First-principles data

ωB97M-V//ωB97X-D3(BJ) gives the gas-phase dissociative ionization e⁻ + BCl2(OMe) → BCl(OMe)⁺ + Cl + 2 e⁻ (remark: not checked against measurements) a thermodynamic threshold energy at 0 K of 11.68 eV.
LDA predicts that perovskite-type SrTiO3 ((110) film clamped to the lattice of LaNiO3, space group Imma, pseudocubic axes a ≤ b) (remark: not checked against measurements) has a length of lattice vector a of 3.844 Å, a b lattice parameter of 3.844 Å, a cell length c of 3.759 Å, a cell volume divided by the number of formula units of 55.49 Å^3, a mean interoctahedral B–X–B bond angle of 167.4 deg and a maximum deviation from 90° of the angles between lattice vectors of 2.5 deg.
r2SCAN + spin-orbit coupling gives Be12Pd [I4/mmm] (r2SCAN-optimized geometry) a vF (Fermi-surface average) of 6.71 ×10⁵ m/s.
LAK on r2SCAN geometries gives a Zn atom (neighbours O at 1.93, 1.93 and 1.99 Å; nearest metal Zn at 2.53 Å; 2.21 Å from the defect) at an O vacancy (charge +1; the missing O was bonded to 5 Zn; nearest metals Zn at 2.2 Å, Zn at 2.2 Å, Zn at 2.3 Å, Zn at 2.4 Å and Zn at 2.7 Å) in amorphous gallium zinc oxide with an atomic Ga:Zn ratio of 1:5 (remark: not checked against measurements; a learned potential made the glass; it may ionize in a larger cell; the isotropic part lacks core polarization; this form is never the stable one in HSE06) an A_iso(⁶⁷Zn) of 131 MHz, a ⁶⁷Zn HFC tensor principal value of least magnitude of 120 MHz, an intermediate-magnitude principal value of the ⁶⁷Zn hyperfine tensor of 123 MHz and a ⁶⁷Zn hyperfine principal value (largest in magnitude) of 149 MHz.
r2SCAN predicts that a Zn atom (bonded to 4 O; 2.48 Å from the defect) at interstitial H (charge +1; as a hydroxyl; nearest metals Zn at 2.5 Å, In at 2.5 Å, Ga at 2.6 Å, Zn at 2.7 Å and Zn at 3.0 Å) in amorphous multicomponent oxide with In, Ga and Zn cations in a mole ratio of 5:1:6 (remark: not checked against measurements; a learned potential made the glass; includes a lasting rearrangement of the glass; without the cell's charged background, about 0.2 eV higher per unit of positive charge; with the core hole its sign may differ) has an initial-state Zn 1s binding energy relative to the average for zinc in the defect-free film of -0.16 eV and a defect-induced initial-state shift in the Zn 1s binding energy of the same atom of 0.07 eV.
harmonic transition-state theory on r2SCAN+rVV10//rev-vdW-DF2 predicts that *ZnI2 → *ZnI + *I over Mo(110) (remark: the same calculation in rev-vdW-DF2 missed its lab check on barriers; a bond is so stretched that an adsorbate may be little more than its pieces; the barrier may be far too high, as the path may not begin at the reactant's lowest pose; the path may not begin at the reactant's pose; no saddle, as the path falls straight to the products) has a log10(k1/s⁻¹), forward step, T = 200 °C of 4.4, a log10(k1/s⁻¹), forward step, T = 300 °C of 5.8, a log10(k1/s⁻¹), forward step, T = 400 °C of 6.7 and a base-10 logarithm of the per-site reverse rate constant in s⁻¹ at 300 °C and unit coverages of 2.2.
a mean-field microkinetic model on r2SCAN+rVV10//rev-vdW-DF2 (worse than guessing on published processes) gives thermal ALD of Ir on Ir(111) from Ir(acac)3, then B2H6 (doses: 10 Pa for 2 s then 100 Pa for 10 s, with 5 s purges, acac: acetylacetonate) (remark: this model missed its lab check; the model has no sink for the precursor's carbon, so any that stays limits growth; saturation is unsure, as dense layers rebuild the surface; no growth of Ir, with solid B favoured; that may be false, as this functional puts deposition too far uphill) a net GPC (Ir, 200 °C) of 0.00 atoms/nm², a net GPC (Ir, 300 °C) of 0.00 atoms/nm² and a net GPC (Ir, 400 °C) of 0.00 atoms/nm².
HSE06 (partly with r2SCAN force constants) + T-matrix and Boltzmann transport predicts that a W_B center in zinc-blende BP (q = -1, no scattering by free electrons or holes) (remark: the same calculation in r2SCAN missed its lab check on dopants that give free carriers; rough, as it's largely extrapolated to long waves; from a small supercell, whose images affect the defect strongly) has a κ_lat(300 K) at a defect concentration of 1×10²¹ cm⁻³ of 29.5 W/mK.